First-principles data

Q: What does DD-RSH-CAM give for an As-for-Pb substitution in TiZrPb2O6 [R3m, rhombohedral] (on the 3a site with 9 O neighbours at a mean 2.77 Å) (remark: this charge state isn't settled)?
A: The distance from the As atom to its nearest neighbour, O (charge +3) is 1.74 Å, the displacement of the As atom from the lattice site (charge +3) is 1.96 Å, the distance from the As atom to its nearest neighbour, O (charge +1) is 1.79 Å, the displacement of the As atom from the lattice site (charge +1) is 0.63 Å, the distance from the As atom to its nearest neighbour, O (charge 0) is 1.78 Å and the displacement of the As atom from the lattice site (charge 0) is 0.64 Å.

Q: What does HSE06 give for As on O's site in B-Ta2O5 [C2/c] (on the 8f site with 2 Ta neighbours at a mean 1.92 Å)?
A: The distance from the As atom to its nearest neighbour, O (charge +5) is 1.69 Å, the displacement of the As atom from the lattice site (charge +5) is 1.40 Å, the distance from the As atom to its nearest neighbour, O (charge +3) is 1.78 Å, the displacement of the As atom from the lattice site (charge +3) is 1.23 Å, the distance from the As atom to its nearest neighbour, Ta (charge -1) is 2.33 Å and the displacement of the As atom from the lattice site (charge -1) is 0.93 Å.

Task: estimate the DD-RSH-CAM result for interstitial As in tetragonal perovskite TiBaO3 (remark: the perfect host is probably unstable at 0 K; this charge state isn't settled).
Answer: distance from the As atom to its nearest neighbour, O (charge +5) 1.71 Å, distance from the As atom to its nearest neighbour, O (charge +4) 1.78 Å, distance from the As atom to its nearest neighbour, O (charge +3) 1.87 Å and distance from the As atom to its nearest neighbour, O (charge -1) 1.75 Å

Task: estimate the HSE06 result for As on O's site in ceria (CeO2) [Fm-3m] (remark: this charge state isn't settled).
Answer: distance from the As atom to its nearest neighbour, O (charge +7) 1.85 Å, displacement of the As atom from the lattice site (charge +7) 0.00 Å, distance from the As atom to its nearest neighbour, O (charge +5) 1.76 Å, displacement of the As atom from the lattice site (charge +5) 0.35 Å, distance from the As atom to its nearest neighbour, O (charge +3) 1.80 Å and displacement of the As atom from the lattice site (charge +3) 0.41 Å

Q: What does HSE06 give for As on Nb's site in B-Nb2O5 [C2/c]?
A: The distance from the As atom to its nearest neighbour, O (charge +4) is 1.71 Å, the displacement of the As atom from the lattice site (charge +4) is 0.38 Å, the distance from the As atom to its nearest neighbour, O (charge 0) is 1.75 Å, the displacement of the As atom from the lattice site (charge 0) is 0.17 Å, the distance from the As atom to its nearest neighbour, O (charge -2) is 1.75 Å and the displacement of the As atom from the lattice site (charge -2) is 0.27 Å.

Task: estimate the HSE06 result for interstitial As in MgO [Fm-3m, cubic] (remark: this charge state isn't settled).
Answer: distance from the As atom to its nearest neighbour, O (charge +3) 1.77 Å, distance from the As atom to its nearest neighbour, O (charge +1) 1.98 Å and distance from the As atom to its nearest neighbour, O (charge -1) 1.78 Å

Q: What does DD-RSH-CAM give for As on W's site in WO3 [P21/c] (remark: this charge state isn't settled)?
A: The distance from the As atom to its nearest neighbour, O (charge +3) is 1.62 Å, the displacement of the As atom from the lattice site (charge +3) is 0.69 Å, the distance from the As atom to its nearest neighbour, O (charge +2) is 1.65 Å, the displacement of the As atom from the lattice site (charge +2) is 0.75 Å, the distance from the As atom to its nearest neighbour, O (charge 0) is 1.74 Å and the displacement of the As atom from the lattice site (charge 0) is 0.32 Å.

Q: What does DD-RSH-CAM give for an As-for-Al substitution in normal spinel Al2MgO4?
A: The distance from the As atom to its nearest neighbour, O (charge +2) is 1.82 Å, the displacement of the As atom from the lattice site (charge +2) is 0.00 Å, the distance from the As atom to its nearest neighbour, O (charge 0) is 2.09 Å, the displacement of the As atom from the lattice site (charge 0) is 0.00 Å, the distance from the As atom to its nearest neighbour, O (charge -2) is 2.14 Å and the displacement of the As atom from the lattice site (charge -2) is 0.00 Å.

Task: estimate the HSE06 result for an As-for-O substitution in α-Al2O3 [R-3c, rhombohedral].
Answer: distance from the As atom to its nearest neighbour, O (charge +5) 1.70 Å, displacement of the As atom from the lattice site (charge +5) 1.16 Å, distance from the As atom to its nearest neighbour, O (charge +3) 1.80 Å, displacement of the As atom from the lattice site (charge +3) 1.15 Å, distance from the As atom to its nearest neighbour, O (charge +1) 1.96 Å and displacement of the As atom from the lattice site (charge +1) 0.66 Å

Task: estimate the DD-RSH-CAM result for an As-for-O substitution in tetragonal TiPbO3 [P4mm, tetragonal] (on the 1b site with 1 Ti neighbours at a mean 1.76 Å).
Answer: distance from the As atom to its nearest neighbour, O (charge +5) 1.73 Å, displacement of the As atom from the lattice site (charge +5) 1.89 Å, distance from the As atom to its nearest neighbour, O (charge +3) 1.80 Å, displacement of the As atom from the lattice site (charge +3) 1.20 Å, distance from the As atom to its nearest neighbour, Ti (charge -1) 2.35 Å and displacement of the As atom from the lattice site (charge -1) 0.09 Å

Q: What does r²SCAN give for As on O's site in YAG (Y3Al5O12) [Ia-3d]?
A: The distance from the As atom to its nearest neighbour, O (charge +5) is 1.80 Å, the displacement of the As atom from the lattice site (charge +5) is 1.24 Å, the distance from the As atom to its nearest neighbour, O (charge +4) is 1.84 Å, the displacement of the As atom from the lattice site (charge +4) is 1.31 Å, the distance from the As atom to its nearest neighbour, O (charge +3) is 1.92 Å and the displacement of the As atom from the lattice site (charge +3) is 1.34 Å.

Task: estimate the r²SCAN result for an As-for-O substitution in polar orthorhombic ZrO2 (on the 4a site with 3 Zr + 1 O neighbours at a mean 2.23 Å).
Answer: distance from the As atom to its nearest neighbour, O (charge +5) 1.80 Å, displacement of the As atom from the lattice site (charge +5) 1.60 Å, distance from the As atom to its nearest neighbour, O (charge +3) 1.88 Å, displacement of the As atom from the lattice site (charge +3) 1.19 Å, distance from the As atom to its nearest neighbour, O (charge +1) 1.93 Å and displacement of the As atom from the lattice site (charge +1) 0.71 Å

Q: What does r²SCAN give for interstitial As in monoclinic Ga2O3 (remark: this charge state isn't settled)?
A: The distance from the As atom to its nearest neighbour, O (charge +5) is 1.82 Å, the distance from the As atom to its nearest neighbour, O (charge +3) is 1.71 Å, the distance from the As atom to its nearest neighbour, O (charge +1) is 1.98 Å, the distance from the As atom to its nearest neighbour, O (charge 0) is 2.00 Å and the distance from the As atom to its nearest neighbour, O (charge -1) is 1.72 Å.

Q: What does r²SCAN give for As on Zr's site in HfZrO4 [Cmmm]?
A: The distance from the As atom to its nearest neighbour, O (charge +1) is 1.88 Å and the displacement of the As atom from the lattice site (charge +1) is 0.01 Å.

Q: What does HSE06 give for interstitial As in cubic Dy2O3?
A: The distance from the As atom to its nearest neighbour, O (charge +5) is 1.85 Å, the distance from the As atom to its nearest neighbour, O (charge +3) is 1.77 Å, the distance from the As atom to its nearest neighbour, O (charge +1) is 2.07 Å, the distance from the As atom to its nearest neighbour, O (charge -1) is 1.94 Å and the distance from the As atom to its nearest neighbour, Dy (charge -3) is 2.53 Å.

Q: What does DD-RSH-CAM give for interstitial As in bixbyite In2O3 [Ia-3, cubic]?
A: The distance from the As atom to its nearest neighbour, O (charge +5) is 1.81 Å and the distance from the As atom to its nearest neighbour, O (charge +3) is 1.76 Å.

Task: estimate the HSE06 result for an As-for-Zn substitution in zincite (ZnO) (remark: this charge state isn't settled).
Answer: distance from the As atom to its nearest neighbour, O (charge +3) 1.70 Å, displacement of the As atom from the lattice site (charge +3) 0.02 Å, distance from the As atom to its nearest neighbour, O (charge +1) 1.82 Å and displacement of the As atom from the lattice site (charge +1) 0.14 Å

Q: What does r²SCAN give for an As-for-O substitution in zircon-type ZrSiO4?
A: The distance from the As atom to its nearest neighbour, O (charge +5) is 1.81 Å, the displacement of the As atom from the lattice site (charge +5) is 1.40 Å, the distance from the As atom to its nearest neighbour, O (charge +3) is 1.85 Å, the displacement of the As atom from the lattice site (charge +3) is 1.16 Å, the distance from the As atom to its nearest neighbour, O (charge +1) is 1.94 Å and the displacement of the As atom from the lattice site (charge +1) is 0.82 Å.

Task: estimate the DD-RSH-CAM result for an As-for-O substitution in cubic perovskite TiSrO3.
Answer: distance from the As atom to its nearest neighbour, O (charge +5) 1.84 Å, displacement of the As atom from the lattice site (charge +5) 0.69 Å, distance from the As atom to its nearest neighbour, O (charge +3) 1.80 Å, displacement of the As atom from the lattice site (charge +3) 0.86 Å, distance from the As atom to its nearest neighbour, O (charge +1) 1.89 Å and displacement of the As atom from the lattice site (charge +1) 0.14 Å

Task: estimate the DD-RSH-CAM result for an As-for-Ti substitution in anatase TiO2 (remark: this charge state isn't settled).
Answer: distance from the As atom to its nearest neighbour, O (charge +1) 1.81 Å, displacement of the As atom from the lattice site (charge +1) 0.00 Å, distance from the As atom to its nearest neighbour, O (charge -1) 2.04 Å and displacement of the As atom from the lattice site (charge -1) 0.00 Å

Q: What does DD-RSH-CAM give for an As-for-Ta substitution in LiNbO3-type TaLiO3?
A: The distance from the As atom to its nearest neighbour, O (charge +1) is 1.77 Å, the displacement of the As atom from the lattice site (charge +1) is 0.21 Å, the distance from the As atom to its nearest neighbour, O (charge 0) is 1.78 Å, the displacement of the As atom from the lattice site (charge 0) is 0.03 Å, the distance from the As atom to its nearest neighbour, O (charge -2) is 1.80 Å and the displacement of the As atom from the lattice site (charge -2) is 0.29 Å.

Task: estimate the DD-RSH-CAM result for an As-for-O substitution in baddeleyite-type HfO2 (on the 4e site with 3 Hf + 1 O neighbours at a mean 2.19 Å).
Answer: distance from the As atom to its nearest neighbour, O (charge +5) 1.75 Å, displacement of the As atom from the lattice site (charge +5) 1.93 Å, distance from the As atom to its nearest neighbour, O (charge +3) 1.79 Å, displacement of the As atom from the lattice site (charge +3) 1.37 Å, distance from the As atom to its nearest neighbour, O (charge +1) 1.93 Å and displacement of the As atom from the lattice site (charge +1) 1.36 Å

Task: estimate the DD-RSH-CAM result for an As-for-F substitution in rhombohedral YOF [R-3m, rhombohedral].
Answer: distance from the As atom to its nearest neighbour, O (charge +4) 1.74 Å, displacement of the As atom from the lattice site (charge +4) 0.37 Å, distance from the As atom to its nearest neighbour, O (charge +2) 1.82 Å, displacement of the As atom from the lattice site (charge +2) 0.39 Å, distance from the As atom to its nearest neighbour, O (charge 0) 1.93 Å and displacement of the As atom from the lattice site (charge 0) 0.77 Å

Q: What does r²SCAN give for interstitial As in hexagonal La2O3 [P-3m1] (remark: this charge state isn't settled)?
A: The distance from the As atom to its nearest neighbour, O (charge +5) is 1.87 Å, the distance from the As atom to its nearest neighbour, O (charge +3) is 1.78 Å, the distance from the As atom to its nearest neighbour, O (charge -1) is 1.84 Å and the distance from the As atom to its nearest neighbour, La (charge -3) is 2.75 Å.

Q: What does DD-RSH-CAM give for interstitial As in α-NbO2 (remark: this charge state isn't settled)?
A: The distance from the As atom to its nearest neighbour, O (charge +1) is 1.86 Å and the distance from the As atom to its nearest neighbour, O (charge -1) is 1.95 Å.

Q: What does DD-RSH-CAM give for an As-for-Cu substitution in cuprite (Cu2O) (remark: this charge state isn't settled)?
A: The distance from the As atom to its nearest neighbour, O (charge +1) is 2.12 Å, the displacement of the As atom from the lattice site (charge +1) is 0.02 Å, the distance from the As atom to its nearest neighbour, O (charge 0) is 2.12 Å and the displacement of the As atom from the lattice site (charge 0) is 0.00 Å.

Task: estimate the r²SCAN result for interstitial As in trigonal NbLiO3.
Answer: distance from the As atom to its nearest neighbour, O (charge -1) 2.05 Å

Q: What does DD-RSH-CAM give for an As-for-Al substitution in rhombohedral AlLaO3?
A: The distance from the As atom to its nearest neighbour, O (charge +2) is 1.81 Å, the displacement of the As atom from the lattice site (charge +2) is 0.00 Å, the distance from the As atom to its nearest neighbour, O (charge 0) is 2.04 Å and the displacement of the As atom from the lattice site (charge 0) is 0.00 Å.

Q: What does DD-RSH-CAM give for an As-for-Hf substitution in HfSiO4 [I41/amd, tetragonal]?
A: The distance from the As atom to its nearest neighbour, O (charge -2) is 2.17 Å, the displacement of the As atom from the lattice site (charge -2) is 0.01 Å, the distance from the As atom to its nearest neighbour, O (charge -3) is 2.13 Å and the displacement of the As atom from the lattice site (charge -3) is 0.24 Å.

Task: estimate the DD-RSH-CAM result for an As-for-Zn substitution in GaInZnO4 [R3m, rhombohedral] (remark: this charge state isn't settled).
Answer: distance from the As atom to its nearest neighbour, O (charge +3) 1.69 Å, displacement of the As atom from the lattice site (charge +3) 0.11 Å, distance from the As atom to its nearest neighbour, O (charge +1) 1.80 Å and displacement of the As atom from the lattice site (charge +1) 0.10 Å